DFT results

Task: estimate the PBEsol, with HSE06's band energies result for tetragonal BeSiSb$_{2}$ (space group I-42d).
Answer: hole mobility along c, where the crystal is tetragonal, trigonal or hexagonal 1500 cm²/(V s), hole mobility from full matrix elements, along the best axis 1600 cm²/(V s), size of the Seebeck coefficient with 10¹⁸ holes per cm³, by that model 330 μV/K, holes' density-of-states mass on HSE06's bands 0.40 mₑ, electron mobility in the basal plane, where the crystal is tetragonal, trigonal or hexagonal 740 cm²/(V s) and weighted electron mobility, the mobility times the density-of-states mass to the power 3/2 250 cm²/(V s)